Computed values

Compound & Case & Method & Remark & Result \\
\hline
Si dangling bond (backed by two O and one Si) with added O near the interface of SiO2 on Si0.75Ge0.25(110) strained to Si & 1.4 Å deep in a-SiO₂, measured from interface 1 & HSE06 & one site in one model; the site was built around H, so may be tight; a lower structure may be missing; the passivant also bonds to other atoms; not checked against measurements & binding energy (positive if bound) relative to a free O atom (charge -1 before and after) 8.39 eV; binding energy (positive if bound) relative to a free O atom (Fermi level at the VBM of Si0.75Ge0.25) 6.81 eV; binding energy (positive if bound) relative to a free O atom (Fermi level at mid-gap of Si0.75Ge0.25) 7.60 eV; binding energy (positive if bound) relative to a free O atom (Fermi level at the CBM of Si0.75Ge0.25) 8.05 eV \\
Si dangling bond (backed by two C and one N) with an added O near the nitrided SiO₂/4H-SiC(112̄0) interface & 0.7 Å on the 4H-SiC side of interface 2 & r2SCAN & one site in one model; the site was built around H, so may be tight; a lower structure may be missing; not checked against measurements & binding energy (positive if bound) relative to a free O atom (charge 0 before and after) 5.01 eV; binding energy (positive if bound) relative to a free O atom (charge -1 before and after) 7.05 eV; binding energy (positive if bound) relative to a free O atom (Fermi level at the VBM of 4H-SiC) 4.08 eV; binding energy (positive if bound) relative to a free O atom (Fermi level at mid-gap of 4H-SiC) 5.98 eV; binding energy (positive if bound) relative to a free O atom (Fermi level at the CBM of 4H-SiC) 7.05 eV \\
missing As atom with added O near the Al₂O₃-on-Ga-terminated-GaAs(001) interface & 1.7 Å inside GaAs from interface 1, the cation-terminated top GaAs (001) surface capped by Al₂O₃ & r2SCAN & one site in one model; the defect moves or rebonds away from this site; includes a wider rearrangement of the stack; not checked against measurements & binding energy (positive if bound) relative to a free O atom (charge 0 before and after) 6.00 eV \\
an As vacancy with added O near the interface of Al2O3 on As-terminated In0.5Ga0.5As(001) & 1.1 Å into the In0.5Ga0.5As from interface 1, the upper As-terminated (001) face of In0.5Ga0.5As against Al2O3 & HSE06 & one site in one model; not checked against measurements & binding energy (positive if bound) relative to a free O atom (charge +1 before and after) 6.06 eV; binding energy (positive if bound) relative to a free O atom (charge 0 before and after) 5.97 eV; binding energy (positive if bound) relative to a free O atom (Fermi level at the VBM of In0.5Ga0.5As) 5.72 eV; binding energy (positive if bound) relative to a free O atom (Fermi level at mid-gap of In0.5Ga0.5As) 6.06 eV \\